Calculations on the (100) facet of Cu3Ti-type Cu$_3$Sn (8.5 Å film) with r2SCAN meta-GGA yield a vacuum work function of 4.7 eV. With DFT (PBE), we obtain for a (11-20) film of MoP (about 10 Å thick, with Sb for the outermost P) a vacuum work function of 4.6 eV. With DFT-LDA, we obtain for a film, in (10-10) orientation, of NiTe (about 14 Å thick, with S for the outermost Te) a vacuum work function of 5.3 eV. Calculations on the (11-20) facet of hexagonal Ti$_2$SiGe (space group P-6m2, No. 187) (7.0 Å film) with DFT-LDA yield a vacuum work function of 3.7 eV.